Computed values

crystal & symmetry & theory & optical birefringence & refr. index \\
\hline
rhombohedral As$_2$Au$_3$K$_3$ & R$\bar{3}$m & r2SCAN, of the electrons alone, at long wavelengths & 0.688 & 2.958 \\